Calculated properties

| Crystal | Symmetry | Case | Functional | Remark | Result |
|---|---|---|---|---|---|
| the reaction CHCO* → CH* + CO* on Ir(111) | - | - | r²SCAN+rVV10//rev-vdW-DF2 | not checked against measurements | reaction energy with each species adsorbed separately -1.49 eV |
| OH-terminated amorphous Al2O3 (7.2 OH nm⁻²) | - | reaction O-H* + TiCl4 → O-TiCl3* + HCl, in-plane cell area 1.11 nm², pressure of the gas 10 Pa | transition-state theory on rev-vdW-DF2//r²SCAN+rVV10 | this method missed its lab check on sticking probabilities; one patch of a glass that a learned potential made; other bonds change too; the slab has a lower form; with estimated vibrations | Arrhenius parameter Ea for the rate constant from the adsorbed state at 250 °C 0.52 eV; log10(k/s⁻¹) from the adsorbed state at 250 °C 7.0; log10(k_rev/s⁻¹) at 250 °C 8.5; log10 of the reaction probability at 250 °C -0.1 |
| unsupported (110) nanosheet comprising 8 cationic layers of orthorhombic Pca21-ZrO2 | - | polar c axis, 3 NH substituting for O per face in a 37 Å² surface cell | LDA on r²SCAN+rVV10 geometries | not checked against measurements; sensitive to the arrangement of H | abs(E_vac(top face) − E_vac(bottom face)) 0.38 eV |
| amorphous In-Zn-O with In:Zn = 1:3 | - | Zn atom (neighbours O at 1.95, 1.98 and 2.01 Å; H at 1.78 and 1.86 Å; nearest metal Zn at 2.94 Å; 1.78 Å from the defect) at an O vacancy holding two H (charge +1; as two H on metals; the missing O was bonded to 1 In and 3 Zn; nearest metals Zn at 1.9 Å, Zn at 2.1 Å, Zn at 2.2 Å, In at 2.4 Å and Zn at 3.0 Å) | LAK on r²SCAN geometries | a learned potential made the glass; the structure isn't a minimum in HSE06; the isotropic part lacks core polarization; this form is never the stable one in HSE06 | isotropic value of the ⁶⁷Zn hyperfine A tensor -28.6 MHz; smallest-magnitude principal value of the ⁶⁷Zn hyperfine tensor -16.6 MHz; ⁶⁷Zn HFC tensor principal value of intermediate magnitude -28.0 MHz; ⁶⁷Zn hyperfine coupling Azz (largest-magnitude principal value) -41.0 MHz |
| Ba–Hg pair (neutral atoms, isolated) | - | lowest electronic state found, positive when Hg carries the partial positive charge | scalar-relativistic r²SCAN | - | dipole moment at R = 2.6 Å -1.65 D; dipole moment at R = 2.8 Å -1.80 D; dipole moment at R = 3 Å -1.99 D; dipole moment at R = 3.25 Å 0.30 D; dipole moment at R = 3.5 Å 0.04 D |
| gaseous In(OH)⁻ | - | doublet, anion of: hydroxoindium | ωB97X-D3(BJ) | more diffuse functions might bind the anion more | distance between In and O 2.099 Å |
| CO2 precursor or reactant on a dried a-SiO2 film surface with strained, exposed Si and 1.4 free OH/nm² | - | coverage 0.69 per nm², reacted: 1 of its O on 1 Si, its C on 1 O, inserted into a surface bond, and in the surface 1 Si-O bond opened and 1 Si-O bond formed | r²SCAN+rVV10 | this method missed its lab check; one small patch, and a learned potential made the glass; the surface is metastable, as it has a lower form; other products may be lower | reactive adsorption energy from the gas (negative if exothermic) -1.01 eV |
| amorphous InGaZnO4 of low density (5.24 g/cm³) | - | nearest metal to an H on metal at an O vacancy holding two H (charge +2) | HSE06 on r²SCAN geometries | such values missed their lab check; a learned potential made the glass; some sites include a lasting rearrangement of the glass | gallium-71 quadrupolar coupling magnitude C_Q averaged across 6 sites where the atom is gallium 14.7 MHz; ⁷¹Ga QCC magnitude (C_Q), min. of 6 sites where the metal is Ga 9.8 MHz; ⁷¹Ga nuclear quadrupole coupling constant C_Q (largest absolute value, 6 sites with Ga in that position) 22.7 MHz; standard deviation (1σ) of the magnitude of the ⁷¹Ga quadrupolar coupling constant C_Q over 6 sites where that atom is Ga 5.6 MHz |
| dication [Fe(C6H4NO2)(H2O)4]²⁺ in water | - | octahedral, sextet, ligand bound by 1 carboxyl O and 1 ring N; ligand, in any protonation state: picolinate | B3LYP-D4/C-PCM with no outer waters | - | length of the O–H bond to the most positive H atom 0.973 Å; ZPE 507.5 kJ mol⁻¹; CN of Fe 6 |
| Al in place of Hf paired with a vacancy of O at the 180° domain wall on (010) in polar orthorhombic (Pca21) Hf0.5Zr0.5O2 | - | with the tetragonal pattern kept and the polar layers in register, cations ordered in planes that alternate along c, charge +1, defect at (0, 0, 0) and (0.25, -0.25, -0.25) of the non-polar parent's cell, 3-fold O site, one defect per 53 Å² of wall | HSE06 on r²SCAN+rVV10 geometries | not checked against measurements; uncorrected for its images' field, which can attract the wall | absolute value of the defect energy difference between the two domains 0.096 eV |
| 4H-SiC | P63mc | O on C's site next to a vacancy of Si, on the hexagonal site of C and the quasi-cubic site of Si, net spin 2 μB at charge 0 and 1 μB at charge -1 | r²SCAN | such energies were too low in their lab check | vertical emission energy for radiative capture of an electron by the defect in charge state 0 0.70 eV; optical ionization energy (vertical) for electron detrapping from charge -1 1.29 eV; vertical emission energy for recombination of a valence band hole with the defect in charge state -1 1.32 eV; E_opt (vertical), hole photoionization to the valence band from charge 0 1.90 eV |
| m-HfO2 | - | P-on-Hf substitution, spin state with total moment 0 μB for defect charge +1 and 1 μB for defect charge 0, metastable form of the defect at charge +1 | r²SCAN | one charge is never the lowest (negative U); this method missed its lab check | trap level Et − Ev (1+/0) 2.27 eV; trap depth Ec − Et (1+/0) 2.31 eV |